{"compound": "Rb2PdF6 (111)", "space_group": "No. 225", "system": "14.8 Å slab", "method": "sX-LDA", "ionization potential [eV]": 9.85}
{"compound": "Ta3Nb2Au", "space_group": "No. 123", "method": "mBEEF", "DOS near EF (about ±0.4 eV) [states/eV per atom]": 0.945}
{"compound": "TaNb4Cu4Si4", "space_group": "No. 87", "system": "Vac_Nb (q = 0) center, 26 atoms per supercell, pure elements as reference", "method": "DFT-HSE06", "remark": "doubtful: it includes the strain energy of another functional's geometry", "formation enthalpy [eV]": 4.09}
{"compound": "IrSbS", "space_group": "No. 29", "method": "evGW0@PBEsol", "calculated band gap [eV]": 1.43}
{"compound": "La5Ir2 (001)", "space_group": "No. 15", "system": "3.6 Å slab", "method": "optB88-vdW", "remark": "doubtful: it includes the strain energy of another functional's geometry", "γ_surf [J m⁻²]": 1.23}
{"compound": "RuIrCo3", "system": "film with its surfaces parallel to the (010) planes, film thickness ~7 Å, plane indexed on the ordered lattice, Rh replacing the outermost Co atoms", "method": "DFT-HSE06", "DOS near EF (about ±0.2 eV) [states/eV per atom]": 0.664, "near-EF spin polarization [%]": -14.87, "maximum spin magnetic moment on a single atom [μ_B]": 2.263}
{"compound": "GaAl6P4As3", "space_group": "No. 160", "method": "DFT-r2SCAN", "unit-cell edge length a [Å]": 3.931, "unit-cell parameter c [Å]": 67.42}
{"compound": "MgZrRhNi", "space_group": "No. 216", "system": "Zr_Mg (q = 0) center, 32-site supercell", "method": "DFT-r2SCAN", "DOS near EF (about ±0.4 eV) [states/eV per atom]": 0.660}
{"compound": "FeMn3Co2Pt4", "space_group": "No. 38", "method": "BEEF-vdW", "remark": "not the ground state; doubtful: it includes the strain energy of another functional's geometry", "ΔEf [eV/atom]": -0.06}
{"compound": "Ca3InN3 (001)", "space_group": "No. 63", "system": "12.5 Å slab", "method": "TM", "ionization potential [eV]": 3.57}
{"compound": "Rb2Sb2Al2O7", "space_group": "P-3m1", "system": "H substituting for O (5-fold site), 1 in 14", "method": "TASK", "total magnetic moment per cell [μ_B]": 1.003, "maximum spin magnetic moment on a single atom [μ_B]": 0.343}
{"compound": "MgSc2N (10-10)", "space_group": "No. 194", "system": "5.5 Å slab", "method": "DFT (LDA)", "remark": "doubtful", "DOS near EF (about ±0.2 eV) [states/eV per atom]": 1.074}
{"compound": "La2PtPd2", "space_group": "No. 71", "method": "DFT (LDA)", "calculated band gap [eV]": 0.00}
{"compound": "Pd6Au5Al", "space_group": "Immm", "system": "(001) surface, 18.7 Å film", "method": "r²SCAN+SOC", "remark": "doubtful: it includes the strain energy of another functional's geometry", "γ_surf [J m⁻²]": 1.26}
{"compound": "HfZrMoZn (110)", "space_group": "No. 99", "system": "9.5 Å slab", "method": "DFT-r2SCAN", "DOS near EF (about ±0.2 eV) [states/eV per atom]": 0.973}
{"compound": "BeZnS2", "space_group": "Cm", "system": "(11-20) surface, 5.4 Å film", "method": "HSEsol", "calculated band gap [eV]": 3.38}
{"compound": "PdSe6I2", "system": "As_Se center (site 2 of 3) in a sheet, 1 out of 24", "method": "r²SCAN+D3(BJ)", "unit-cell edge length a [Å]": 4.489, "b [Å]": 8.641, "vertical height h between the lowest and highest atoms [Å]": 4.330, "⟨d⟩ from the doped site to its 2 NNs [Å]": 2.405, "ΔA_atom/A_atom [%]": 0.072}
{"compound": "cubic BaF2", "space_group": "Fm-3m", "system": "neutral Ba interstitial, 24-atom cell, Ba-rich", "method": "r²SCAN+D4", "formation enthalpy [eV]": 3.30}
{"compound": "ordered Ag2S0.5Se0.5", "space_group": "No. 99", "system": "Cu_Ag center, 1 out of 16", "method": "DFT (LDA)", "calculated largest gap near EF [eV]": 0.451, "calculated HOMO-LUMO gap [eV]": 0.451}
{"compound": "GdPdSb", "space_group": "P63mc", "system": "(10-10) surface, 7.9 Å film", "method": "DFT-HSE06", "remark": "doubtful", "electron affinity (EA) [eV]": 4.28}
{"compound": "CaIrCoSi2", "space_group": "No. 119", "method": "DFT-PBEsol", "remark": "without LO-TO splitting", "top zone-centre optical mode [cm^-1]": 428}
{"compound": "wurtzite-derived Mg2PN3", "system": "Ni_P center, 1 out of 6", "method": "DFT-r2SCAN", "total magnetic moment per cell [μ_B]": 1, "maximum spin magnetic moment on a single atom [μ_B]": 0.552}
{"compound": "TiSi2", "space_group": "No. 153", "system": "Mn_Ti center, 1 out of 9", "method": "HISS", "DOS near EF (about ±0.4 eV) [states/eV per atom]": 0.261}
{"compound": "Cu8GaGe2", "space_group": "No. 71", "method": "DFT-HSE06", "volume per atom [A^3/atom]": 13.2}
{"compound": "MgLaPd2Al (100)", "space_group": "No. 129", "system": "8.5 Å slab", "method": "HISS", "calculated band gap [eV]": 0.00}
{"compound": "Li2ThTl2S4", "space_group": "C2/m", "system": "Bi substituting for S (next to 1 Li), 1 in 16", "method": "DFT-r2SCAN", "total magnetic moment per cell [μ_B]": 1, "maximum spin magnetic moment on a single atom [μ_B]": 0.364}
{"compound": "Mn2Zr2CGe2 (100)", "space_group": "No. 139", "system": "7.6 Å slab", "method": "DFT-PBEsol", "DOS near EF (about ±0.2 eV) [states/eV per atom]": 0.739, "near-EF spin polarization [%]": -4.63, "maximum spin magnetic moment on a single atom [μ_B]": 2.044}
{"compound": "CaMnF6", "space_group": "No. 149", "method": "PBEsol+SOC", "maximum spin magnetic moment on a single atom [μ_B]": 2.683, "maximum magnitude of the site-projected orbital moment [μ_B]": 0.024}
{"compound": "HfNb5C4", "space_group": "No. 2", "system": "Vac_C (q = 0) center (next to 2 Hf and 4 Nb), 30-site supercell", "method": "DFT-PBEsol", "remark": "doubtful: it relaxed to a cell whose proportions differ from the given one's by over 8%", "DOS near EF (about ±0.4 eV) [states/eV per atom]": 0.506}
{"compound": "GeScBiTe4", "space_group": "I-4m2", "method": "DFT-PBEsol", "volume per atom [A^3/atom]": 30.6}
{"compound": "CoNiB2", "space_group": "Pm", "method": "DFT-PBEsol", "volume per atom [A^3/atom]": 7.7}
{"compound": "Ba6S5Te", "space_group": "C2/m", "system": "Bi substituting for Te, 1 in 4", "method": "SOGGA11-X", "remark": "doubtful", "calculated largest gap near EF [eV]": 2.464}